crystal & space group & case & functional & mean density of states in a window of roughly ±0.2 eV centred on EF [states/eV per atom] \\
\hline
CaSnPb₂ & P4/mmm, no. 123 & - & GGA-PBEsol & 0.348 \\
MoTaS₄ & - & 2D sheet & LDA & 0.449 \\